Calculated properties

| Formula | Space group | lab value | Theory | Result |
|---|---|---|---|---|
| CoFeSn2 | P6/mmm, No. 191 | - | MACE-MPA-0 (machine-learned potential) | elastic constant C44 57.87 GPa |
| CuNb | P63/mmc, No. 194 | - | PET-OMat-S (machine-learned potential) | elastic constant C44 59.16 GPa; Poisson's ratio (Hill average) 0.404 |
| hexagonal-diamond Ge | P63/mmc, No. 194 | Ge (Fd-3m): Poisson's ratio = 0.27 (298 K), longitudinal speed of sound = 5.5 km/s (single crystal); Ge (cubic, Fd-3m): transverse speed of sound = 3.207 km/s (0 K); Ge (diamond structure, Fd-3m): Debye temperature = 370 K (approximate value); Ge (diamond, Fd-3m): Knoop hardness = 780 kgf/mm² (300 K) | GFN1-xTB (tight binding) | elastic constant C44 27.45 GPa; Poisson's ratio (Hill average) 0.300; Vickers hardness (empirical estimate) 4.884 GPa; longitudinal speed of sound in a polycrystal 4.778 km/s; transverse speed of sound in a polycrystal 2.555 km/s; elastic Debye temperature 293.2 K |
| CaLi4Sn2Zn | R-3m, No. 166 | - | MACE-MPA-0 (machine-learned potential) | elastic constant C44 6.52 GPa; Poisson's ratio (Hill average) 0.334; longitudinal speed of sound in a polycrystal 3.250 km/s; transverse speed of sound in a polycrystal 1.624 km/s; elastic Debye temperature 200.0 K |
| Cu3Au-type InLa3 | - | - | PBE | elastic constant C44 21.78 GPa; Poisson's ratio (Hill average) 0.292; longitudinal speed of sound in a polycrystal 3.026 km/s; transverse speed of sound in a polycrystal 1.640 km/s; elastic Debye temperature 170.3 K |
| Br12PtRb4Ti | P-3m1, No. 164 | - | PET-MAD-S 1.6+D3(BJ) (machine-learned potential) | elastic constant C44 2.33 GPa; Poisson's ratio (Hill average) 0.315 |
| Al2AsN | P-4m2, No. 115 | - | PET-OMAD-S (machine-learned potential) | elastic constant C44 64.17 GPa; Poisson's ratio (Hill average) 0.293; Vickers hardness (empirical estimate) 8.215 GPa; longitudinal speed of sound in a polycrystal 7.012 km/s; transverse speed of sound in a polycrystal 3.792 km/s; elastic Debye temperature 503.4 K |
| Al2As3In | P3m1, No. 156 | - | PET-OMat-S (machine-learned potential) | elastic constant C44 29.58 GPa; Poisson's ratio (Hill average) 0.263; Vickers hardness (empirical estimate) 5.048 GPa; longitudinal speed of sound in a polycrystal 4.929 km/s; transverse speed of sound in a polycrystal 2.795 km/s; elastic Debye temperature 314.6 K |